First-principles data

ωB97M-V//r²SCAN+rVV10 with a CCSD(T) cluster correction predicts that the etch step (*Si)2(*SiF)GeF + HF(g) → (*Si)(*SiF)GeF2 + *SiH (HF breaking the Ge-Si back bond; Ge in place of the reacting Si atom) on Si(100) 2×1 with both atoms of every dimer bearing one F (1.18 nm² cell) (remark: not checked against measurements) has a ΔE_ads before reaction (negative if bound) of -0.50 eV and an energy of reaction, separated reactants to product of 0.18 eV.
ωB97M-V//r²SCAN+rVV10 gives the reaction B-O-H* + Hf(NMe2)4 → B-O-Hf(NMe2)3* + HNMe2 (next cycle's ligand exchange; following O-H* + BCl3 → O-BCl2* + HCl and then O-BCl2* + H2O → O-BCl(OH)* + HCl and then O-BCl(OH)* + H2O → O-B(OH)2* + HCl; the grafted B is bonded to one O of the surface) on α-cristobalite SiO2(101) with 4.9 single silanols per nm² (1.63 nm² cell) (remark: not checked against measurements) an adsorption energy of the reactant before it reacts (negative values mean binding) of -2.05 eV, a reaction energy from separated reactants to separated products of -1.21 eV, an energy of the separated products relative to the separated reactants, at the best site found of -1.49 eV, a ΔE_rxn from the separated reactants to the adsorbed products, prior to desorption of -2.81 eV and a ΔE_des of the gaseous product of 1.61 eV.